Crystal; Space group; Theory; Result
rhombohedral TlTbTe2; R-3m; r2SCAN+rVV10; "elastic constant C11 65.2 GPa; elastic constant C12 17.3 GPa; elastic constant C13 25.6 GPa; elastic constant C33 58.7 GPa; elastic constant C44 30.1 GPa; elastic constant C14 13.1 GPa"
tetragonal Zn2SnSe4; P-42m; r2SCAN+rVV10; "elastic constant C11 65.6 GPa; elastic constant C12 31.2 GPa; elastic constant C13 39.3 GPa; elastic constant C33 68.1 GPa; elastic constant C44 38.7 GPa; elastic constant C66 31.5 GPa"
dehydroxylated pyrophyllite (Al2Si4O11); P-1; r2SCAN+rVV10; "elastic constant C11 195 GPa; elastic constant C12 79.1 GPa; elastic constant C13 1.1 GPa; elastic constant C22 219 GPa; elastic constant C23 4.9 GPa; elastic constant C33 59.7 GPa"
orthorhombic Y6Ir5Ag; Immm; DFT-r2SCAN; "elastic constant C44 50.4 GPa; elastic constant C55 33.5 GPa; elastic constant C66 49.9 GPa"
ZnMnSnO4; P4122; r2SCAN+U; "elastic constant C11 252 GPa; elastic constant C12 98.4 GPa; elastic constant C13 121 GPa; elastic constant C33 206 GPa; elastic constant C44 74.0 GPa; elastic constant C66 48.4 GPa"
hexagonal ZrTa2; P63/mmc; DFT-r2SCAN; "elastic constant C11 201 GPa; elastic constant C12 147 GPa; elastic constant C13 127 GPa; elastic constant C33 219 GPa; elastic constant C44 23.9 GPa"
tetragonal Ca2IrIn8; P4/mmm; DFT-r2SCAN; "elastic constant C11 105 GPa; elastic constant C12 30.5 GPa; elastic constant C13 38.0 GPa; elastic constant C33 88.1 GPa; elastic constant C44 35.5 GPa; elastic constant C66 29.4 GPa"
monoclinic YSc5S6; C2/m; DFT-r2SCAN; "elastic constant C11 176 GPa; elastic constant C12 56.1 GPa; elastic constant C13 80.6 GPa; elastic constant C22 178 GPa; elastic constant C23 80.4 GPa; elastic constant C33 152 GPa"